First-principles data

compound, symmetry, case, functional, remark, result
amorphous In-Ga oxide (In:Ga = 3:1), -, nearest metal to an H on metal at an O vacancy holding two H (charge 0), HSE06 on r2SCAN geometries, such values missed their lab check; a learned potential made the glass, average magnitude of C_Q(⁷¹Ga) over 6 such Ga sites 22.2 MHz; min abs(C_Q) of ⁷¹Ga for 6 sites with Ga as that atom 12.5 MHz; greatest absolute value of e²qQ/h (C_Q) for ⁷¹Ga among 6 such sites occupied by gallium 35.0 MHz; 1σ scatter in the magnitude of C_Q(⁷¹Ga) over 6 sites occupied by Ga 10.2 MHz
bare (0001) face of ruthenium, -, "reaction [C5H14NSi]* + RuCp2 → C5H5* + [C5H14NSi]Ru(C5H5)* (RuCp2 = bis(cyclopentadienyl)ruthenium) at a full inhibitor layer of (dimethylamino)trimethylsilane (bound by SiMe3(NMe2) → SiC5H14N* + ½ H2; 1.9 per nm²), surface cell area 1.57 nm², p = 10 Pa", transition-state theory on rev-vdW-DF2//r2SCAN+rVV10, "not checked against measurements; from a constrained structure, not a true saddle; the final products' energy is unknown; with estimated vibrations", "log₁₀ of the net reaction rate per surface site (s⁻¹) at 150 °C, side reactions ignored -33.7; log₁₀ of the net reaction rate per surface site (s⁻¹) at 250 °C, side reactions ignored -27.4; log₁₀ of the net reaction rate per surface site (s⁻¹) at 350 °C, side reactions ignored -23.0"
anatase TiO2 supercell of 8 formula units with 1 Mg and 2 Sb substituting for Ti, -, "stress-free P2 structure, lowest-energy arrangement identified", HSE06 on r2SCAN+rVV10 geometries, not checked against measurements, calculated energy gap 3.97 eV
"adsorbed atomic C on Co/Si-terminated, (100)-oriented CoSi predosed with Si to a coverage of 12.8 × 10¹⁴ adatoms/cm²", -, 1.17 nm² of surface per periodic cell, rev-vdW-DF2, the surface itself rearranges, "shortest C-Si distance (adsorbate C, surface Si) 1.92 Å; shortest C-Co distance (adsorbate C, surface Co) 2.16 Å"
beta-Si3N4, P63/m, "interstitial Au, net spin 1 μB at charge -2 and 0 μB at charge -3", DD-r2SCAN, one charge is never the lowest (negative U); such values missed their lab check, "vertical excitation energy from the defect level to the CBM, initial charge state -3 2.31 eV; classical (Franck-Condon) emission energy for radiative hole capture at charge -3 4.64 eV; Franck-Condon photoionization energy for hole release from charge -2 6.91 eV"
(2×1) Si(001) with H termination everywhere else, -, "band of the twist of SiH2 bonded to Cl and Ge (one mode per cell) at the reacting site after the step SiH2Cl2(g) → SiH2Cl* + Cl* (at the two atoms of one dimer (bare Si and bare Ge)), cell covering 2.4 square nanometres", rev-vdW-DF2, the product may have lower forms, harmonic frequency 662 cm⁻¹
tetragonal YC2, I4/mmm, -, r²SCAN, not checked against measurements, electron-phonon coupling constant λ 0.570; transport electron-phonon coupling constant λ_tr along a 0.735; c-axis transport electron–phonon coupling constant 0.621; logarithmic average phonon frequency ω_log 24.7 meV
hexagonal BN, -, substitutional chlorine on the nitrogen site (Cl_N), G₀W₀@r2SCAN + r2SCAN+rVV10 relaxation energies, a charge may not be stable; the host's gap may be too narrow; not converged with the cell's size; not checked against measurements, (+1/0) CTL above the VBM 2.32 eV
3R-InSe, -, "tungsten interstitial (W_i), atoms exchanged with reservoirs of the pure elements", r2SCAN+rVV10 with HSE06 band edges, a lower state may be missing; not checked against measurements, formation energy with the Fermi level at midgap 4.69 eV; stable charge state q at midgap E_F 0.00 e
gas-phase ion-pair formation e⁻ + Mo(CO)(CNMe) → Mo(CNMe)⁻ + CO⁺ + e⁻, -, CNMe: methyl isocyanide, r2SCAN-D4//ωB97X-D3(BJ), not checked against measurements; a ground state's spin is unsure, thermochemical reaction threshold ΔE(0 K) 14.92 eV
zinc–cesium neutral-atom pair in isolation, -, "energies in the center-of-mass system, collision at zero impact parameter, lowest state found", scalar-relativistic ωB97M-V, not checked against measurements, minimum approach distance at an energy of 1000 eV 0.650 Å; minimum approach distance at an energy of 3000 eV 0.4627 Å
the reactant complex of the gas-phase oxidative addition RhCl(CO)2 + H2O → RhH(OH)Cl(CO)2, -, singlet, r2SCAN-D4//ωB97X-D3(BJ), not checked against measurements, enthalpy relative to the separated reactants at 298 K -109.3 kJ mol⁻¹
TiI3 on N/Ti-terminated TiN(100), -, -, detailed balance with unit sticking on RPBE//rev-vdW-DF2, the same calculation in rev-vdW-DF2 missed its lab check on binding energies, lg(k_des/s⁻¹) at T = 200 °C -0.6; lg(k_des/s⁻¹) at T = 300 °C 2.6; lg(k_des/s⁻¹) at T = 400 °C 4.9
reaction Al(CH3)3Cl* + Cu* → Al(CH3)2Cl* + Cu(CH3)* on Cu(111), -, -, RPBE//rev-vdW-DF2, "the saddle is only one stage's, and another may be higher; DFT didn't follow the whole path; the top lies below the separated reactants or products", reaction barrier referenced to the separately adsorbed reactants -0.10 eV
gas-phase ion-pair formation e⁻ + Ru(Me-amd)2 → Ru(Me-amd)⁺ + Me-amd⁻ + e⁻, -, "Me-amd: N,N'-dimethylacetamidinato", r2SCAN-D4//ωB97X-D3(BJ), not checked against measurements, thermochemical reaction threshold ΔE(0 K) 8.50 eV
nickel–indium neutral-atom pair in isolation, -, "lowest-energy state found, classical scattering from the repulsive branch, as a function of c.m. collision energy", scalar-relativistic ωB97M-V, not checked against measurements, σ_m at 100 eV 4.35 Å²; σ_m at 300 eV 2.74 Å²; σ_m at 1000 eV 1.47 Å²; σ_m at 3000 eV 0.792 Å²
amorphous HfO2 film surface with an areal OH density of 6.7/nm², -, "reaction C2H2N3* + H* → triazole at a full inhibitor layer of 1,2,4-triazole (bound by triazole + OH* → C2H2N3* + H2O; 4.2 per nm²), cell footprint 1.19 nm²", transition-state theory on HSE06-D3(BJ)//r2SCAN+rVV10, r2SCAN+rVV10 missed its lab check on layers' densities and losses; one patch of a glass that a learned potential made; other bonds change too; the loss may only thin the layer, "log₁₀ of the net reaction rate per surface site (s⁻¹) at 150 °C, side reactions ignored -2.7; log₁₀ of the net reaction rate per surface site (s⁻¹) at 250 °C, side reactions ignored 1.3; log₁₀ of the net reaction rate per surface site (s⁻¹) at 350 °C, side reactions ignored 4.0; log₁₀ of the net reaction rate per surface site (s⁻¹) at 450 °C, side reactions ignored 5.9"
HfO2 in the tetragonal P42/nmc phase with 12.5% lanthanum and 6.25% tungsten substitution on the cation sublattice, -, "fully relaxed, single Hf26La4W2O64 SQS", r2SCAN+rVV10, "not checked against measurements; the tetragonal cell is distorted, and is tetragonal only on average", "shortest edge length of the pseudo-cubic unit cell 5.123 Å; intermediate-length cell edge in the pseudocubic setting 5.141 Å; max(a_pc, b_pc, c_pc) 5.309 Å"
reaction Al(Me-amd)(CH3)* → Al(CH3)* + Me-amd* on Al-terminated θ-CuAl2(001), -, "Me-amd: N,N'-dimethylacetamidinate", optB88-vdW//rev-vdW-DF2, this method puts whole depositions too far uphill, reaction energy for separately adsorbed reactants and products 0.40 eV
gas-phase ion-pair formation e⁻ + AlMe3(py) → AlMe3⁻ + pyridine⁺ + e⁻, -, py: pyridine, r2SCAN-D4//ωB97X-D3(BJ), not checked against measurements, thermochemical reaction threshold ΔE(0 K) 9.89 eV
"bare CoSi2(111), ending in a Si-Co-Si trilayer", -, "surface Si atom (bonded to 3 Co and 3 Si, and to O of the adsorbate; 0.1 Å below the adsorbate-free surface's top heavy atom) beside reacted acetic acid (split into C2H3O (on Co and Si) and OH (on Si)), coverage 0.91 per nm²", PBEsol ΔSCF on r2SCAN+rVV10 geometries, "its lab check passed, but had no case like this; other products may be lower", "Si 2p3/2 binding energy (referenced to the Fermi level, calibrated to one measured line) 99.86 eV; ΔBE(Si 2p3/2) vs. the substrate peak 0.29 eV"
the gas-phase dissociative electron attachment e⁻ + IrH(PF3)4 → Ir(PF3)4 + H⁻, -, -, r2SCAN-D4//ωB97X-D3(BJ), not checked against measurements, thermochemical reaction threshold ΔE(0 K) 2.78 eV
tantalum carbide TaC, "Fm-3m, #225", "tungsten diffusion by exchange with a vacancy, on the Ta sublattice, in a pair with one Ta vacancy", r²SCAN, -, QTAIM charge of W in the ground-state configuration 1.60 e; magnetic moment of W in the lowest-energy state 0.0 μ_B; relaxation volume in the lowest-energy state -3.7 Å3; minimum W-C distance in the ground state 2.17 Å
amorphous Al2O3 with an areal fluorine density of 7.2 atoms/nm², -, "etch step *AlF2 + *O + HF(g) + H2O(g) → *AlF2-F + *O-H + H2O(g) (HF splitting its H-F bond over AlF2 and O, with H2O as the proton's relay), Al centre initially coordinated by F at 1.65 and 1.72 Å and by O at 1.79 and 1.82 Å, 1.11 nm² supercell", r2SCAN+rVV10, "one patch of a glass that a learned potential made; one site of one small amorphous model; other bonds change too; the saddle covers only a later part of the step; the surface is metastable, as it has a lower form", zero-point energy correction to the barrier relative to the adsorbed reactant 0.04 eV; vibrational zero-point correction to the saddle-point energy relative to the infinitely separated reactants 0.23 eV